Simulation summary

Calculations on Ga2AlN3 [Imm2] with PW91 yield a me* of 0.22 mₑ.
With AM05, we obtain for lithium aluminum hexahydride (Li3AlH6) [R-3] (+3% uniaxial strain along [0001], other dimensions held) a me* of 0.62 mₑ.